First-principles data

Q: What does PBEsol (partly with r2SCAN force constants) + T-matrix give for a substitutional Ce impurity at the Al site (CeAl) in w-AlN (neutral charge state with 1 unpaired electron) (remark: not checked against measurements; leaves out scattering by the defect's spin or reorientation; sensitive to a small gap between the defect's levels)?
A: The lowest resonance frequency in phonon scattering from the phase shifts, including broad resonances is 3.0 THz.

Task: estimate the r2SCAN + T-matrix result for a substitutional Ni impurity at the Si site (NiSi) in β-SiC (defect charge -1, spin magnetic moment 3 μB) (remark: not checked against measurements; the defect's scattering is probably a little low; a charged defect's resonance can depend on the cell's size; leaves out scattering by the defect's spin or reorientation).
Answer: lowest resonance frequency in phonon scattering from the phase shifts, including broad resonances 6.1 THz

Q: What does HSE06 (partly with r2SCAN force constants) + T-matrix give for an As interstitial (As_i) in wurtzite GaN (q = +3) (remark: not checked against measurements; the defect's scattering is probably a little low; a charged defect's resonance can depend on the cell's size)?
A: The lowest resonance frequency in phonon scattering from the phase shifts, including broad resonances is 2.5 THz.

Task: estimate the r2SCAN + T-matrix result for interstitial Co in zinc-blende BP [F-43m] (charge +1, 2 unpaired electrons) (remark: not checked against measurements; leaves out scattering by the defect's spin or reorientation).
Answer: lowest resonance frequency in phonon scattering from the phase shifts, including broad resonances 5.5 THz

Task: estimate the HSE06 (partly with r2SCAN force constants) + T-matrix result for a Cu interstitial (Cu_i) in Si-I (neutral charge state with 1 unpaired electron) (remark: not checked against measurements; leaves out scattering by the defect's spin or reorientation).
Answer: lowest resonance frequency in phonon scattering from the phase shifts, including broad resonances 2.1 THz

Task: estimate the PBEsol (partly with r2SCAN force constants) + T-matrix result for a Si interstitial (Si_i) in diamond (C) (-1 charge state with 1 unpaired e⁻) (remark: not checked against measurements; leaves out scattering by the defect's spin or reorientation; from a small supercell, whose images affect the defect strongly).
Answer: lowest resonance frequency in phonon scattering from the phase shifts, including broad resonances 6.5 THz

Q: What does r2SCAN + T-matrix give for substitutional Zr (ZrGe) in diamond-cubic Ge [Fd-3m, #227] (neutral, Zr relaxed off-center) (remark: not checked against measurements)?
A: The lowest resonance frequency in phonon scattering from the phase shifts, including broad resonances is 2.2 THz.

Task: estimate the r2SCAN + T-matrix result for substitutional Cu on the B site in BN [F-43m] (in the q = -2 charge state) (remark: not checked against measurements; the defect's scattering is probably a little low; a charged defect's resonance can depend on the cell's size).
Answer: lowest resonance frequency in phonon scattering from the phase shifts, including broad resonances 6.5 THz

Task: estimate the HSE06 (partly with r2SCAN force constants) + T-matrix result for Mg on In's site in bixbyite In2O3 [Ia-3] (C2-symmetric In site, charge -1) (remark: not checked against measurements; the defect's scattering is probably a little low; a charged defect's resonance can depend on the cell's size).
Answer: lowest resonance frequency in phonon scattering from the phase shifts, including broad resonances 4.0 THz

Q: What does r2SCAN + T-matrix give for a substitutional H impurity at the P site (HP) in cubic InP [F-43m, #216] (charge state 0, optimized geometry with off-center H, similar to an interstitial-vacancy complex) (remark: not checked against measurements)?
A: The lowest resonance frequency in phonon scattering from the phase shifts, including broad resonances is 1.5 THz.

Task: estimate the HSE06 (partly with r2SCAN force constants) + T-matrix result for the boron monovacancy (V_B) in cubic BAs (q = -3) (remark: not checked against measurements; from a small supercell, whose images affect the defect strongly; a lower structure may have been missed; this charge state may not be the stable one).
Answer: lowest resonance frequency in phonon scattering from the phase shifts, including broad resonances 5.1 THz

Q: What does r2SCAN + T-matrix give for a substitutional As impurity at the Ga site (AsGa) in ZnInGaO4 [R3m, #160] (ordered model, q = +2) (remark: not checked against measurements; the defect's scattering is probably a little low; a charged defect's resonance can depend on the cell's size; the real, disordered material conducts heat much less well)?
A: The lowest resonance frequency in phonon scattering from the phase shifts, including broad resonances is 5.0 THz.